First-principles data

[rev-vdW-DF2] the reaction Mo(NH)Br* → Mo(HBr)N* on Mo/N-terminated β-Mo2N(001) (remark: this method missed its lab check; a lower path, on which other bonds change too, may exist; only an estimate, as no saddle converged): activation energy (Ea) relative to the adsorbed reactant state = 2.70 eV
[RPBE//rev-vdW-DF2] breakup of surface-bound SiF2I2 into surface-bound SiF2I and I fragments on (021)-oriented, Si-terminated C49 TiSi2 (crystal axes chosen so that a < c < b) (remark: the reactant is unbound in this method, so this means little): activation energy (Ea) relative to the adsorbed reactant state = 0.41 eV